amorphous In-Ga-Zn oxide (In:Ga:Zn = 2:1:1), O atom (neighbours Ga at 1.91 Å (which has 5 O), In at 2.08 Å (4 O), In at 2.25 Å (6 O), In at 2.43 Å (5 O); 3.39 Å from the defect) at an O vacancy holding one H (charge +1; as H on metal; the missing O was bonded to 3 In and 1 Zn; nearest metals In at 1.9 Å, In at 2.2 Å, In at 2.3 Å, Ga at 3.5 Å and Zn at 3.5 Å) | LAK on r2SCAN geometries (remark: such values missed their lab check; a learned potential made the glass; includes a lasting rearrangement of the glass) | ¹⁷O C_Q -2.40 MHz | η (EFG) 0.37
polar o-phase of ZrO$_{2}$ (Pca2_1) with Ge substituting 6.25% of the cations and 3.12% of the O sites left vacant without charge compensation, zero external stress, random alloy modelled by one Zr$_{30}$Ge$_{2}$O$_{62}$ SQS | r2SCAN+rVV10 | CN_eff(Ge) 2.7 | d$_{mean}$(Ge), bond length 1.944 Å | CN_eff(Zr) 6.5 | d$_{mean}$(Zr), bond length 2.138 Å | CN_eff(O) 3.3 | d$_{mean}$(O), bond length 2.130 Å